We ran DFT-PBEsol on Ni4Pd2PtMn (P4mm, no. 99) and found that its density of states within about 0.4 eV of the Fermi level is 1.377 states/eV per atom, its spin polarisation near the Fermi level is -20.44 % and its largest spin moment on one atom is 3.213 μB.
When Vac_C^{0} in Si3C (Imm2, no. 44) (40-site supercell) is calculated with DFT-PBEsol, the density of states within about 0.4 eV of the Fermi level is 0.148 states/eV per atom.